First-principles data

With HSE06 ΔSCF on r²SCAN+rVV10 geometries, we obtain for a surface O atom (bonded to H and Si, and to Ge of the adsorbate; donating an H bond to O; level with the adsorbate-free surface's top heavy atom) beside intact adsorbed GeF4 on low-cristobalite SiO₂ (101) facet terminated by single silanols at 4.9/nm² (0.61 nm⁻² coverage) (remark: its lab check passed, but had no case like this; at best metastable, as a reacted form is lower) a core-level O 1s binding energy (from the vacuum level of the adsorbate-free surface, calibrated to one measured line) of 539.59 eV and a core-level O 1s binding-energy shift (relative to the substrate's own line) of 1.64 eV.
With PBEsol ΔSCF on r²SCAN+rVV10 geometries, we obtain for a surface O atom (bonded to 4 Al; 2.1 Å below the surface's top heavy atom; one of 21 alike) of fluorinated α-Al2O3(0001), with 15.3 bridging F per nm² (remark: its lab check passed, but had no case like this) a core-level O 1s binding energy (from the vacuum level, calibrated to one measured line) of 538.22 eV.
Calculations on a surface O atom (bonded to H and Ga, and to W of the adsorbate; donating an H bond to O; 1.4 Å below the adsorbate-free surface's top heavy atom) beside the adsorbed product of the step O-WF5* + H2O → O-WF4(OH)* + HF (earlier: WF6 binds at O-H and loses F as HF) on a-InGaZnO₄ (6.9 OH/nm²) (0.86 nm⁻² coverage) with HSE06 ΔSCF on r²SCAN+rVV10 geometries (remark: its lab check passed, but had no case like this; one small patch, and a learned potential made the glass; the surface is metastable, as it has a lower form; the product may have lower forms) yield a core-level O 1s binding energy (from the vacuum level of the adsorbate-free surface, calibrated to one measured line) of 537.10 eV and a core-level O 1s binding-energy shift (relative to the substrate's own line) of 2.57 eV.
Calculations on a surface O atom (bonded to H and Si, and to B of the adsorbate; donating an H bond to O; 0.1 Å below the adsorbate-free surface's top heavy atom) beside intact adsorbed BF3 on Si(100)-(2×1), with one OH and one H on each dimer, and every OH on the same side of the row (coverage 0.85 per nm²) with r²SCAN ΔSCF on r²SCAN+rVV10 geometries (remark: its lab check passed, but had no case like this) yield a core-level O 1s binding energy (from the vacuum level of the adsorbate-free surface, calibrated to one measured line) of 538.23 eV.
With r²SCAN ΔSCF, we obtain for an O atom (bonded to 5 Ti at 2.06 to 2.27 Å; 0.1 Å from the defect's centre; in the electrode's outer plane) at an N vacancy (in the electrode's outer plane) in a stack of TiN(001)/a-Al₂O₃/TiN(001) stack with 5.2 extra O atoms per nm² (remark: atoms' shifts narrowly missed their lab check; one small model of the interface; the stack has a lower, rebuilt form; includes a wider rearrangement of the stack; atoms move off their sites; the oxide's binding energies are probably too high) a core-level O 1s binding energy (from the Fermi level, calibrated to one measured line) of 530.62 eV.
With PBEsol ΔSCF on r²SCAN+rVV10 geometries, we obtain for an O atom (in GaHO; bonded to H and Ga) of the adsorbed product of the step (O)2GaEt* + H2O → (O)2Ga(OH)* + C2H6 (earlier: GaEt3 binds at O-H and loses Et as C2H6, then the grafted group loses Et as C2H6 to another O-H) on hydroxylated β-Ga2O3(010), with 5.8 terminal OH and 5.8 bridging OH per nm² (coverage 0.73 per nm²) (remark: its lab check passed, but had no case like this; the product may have lower forms) a core-level O 1s binding energy (from the vacuum level of the adsorbate-free surface, calibrated to one measured line) of 536.14 eV and a core-level O 1s binding-energy shift (relative to the substrate's own line) of 0.37 eV.
Calculations on an O atom (bonded to H and C) of intact adsorbed hexafluoroacetylacetone (enol) on bare Si₀.₅Ge₀.₅(100) slab with surface dimers buckled in a p(2 × 2) pattern (0.82 nm⁻² coverage) with HSE06 ΔSCF on r²SCAN+rVV10 geometries (remark: its lab check passed, but had no case like this; one random arrangement of the alloy) yield a core-level O 1s binding energy (from the vacuum level of the adsorbate-free surface, calibrated to one measured line) of 537.81 eV.
With RPBE ΔSCF on r²SCAN+rVV10 geometries, we obtain for an O atom (in OH; bonded to H, and to Si of the surface; accepting an H bond from O) of reacted H2O2 (split into OH (on Si) and OH (on Co and Si)) on bare CoSi2(111), ending in a Si-Co-Si trilayer (coverage 0.91 per nm²) (remark: its lab check passed, but had no case like this; other products may be lower) a core-level O 1s binding energy (from the Fermi level, calibrated to one measured line) of 531.58 eV.